First-principles data

1. In6AlAs6Sb [R3m], at 2 GPa: r²SCAN volume change -3.232 %
2. Ag-Cu compound AgCu5 [P4/mmm], at 20 GPa: r²SCAN volume change -9.841 %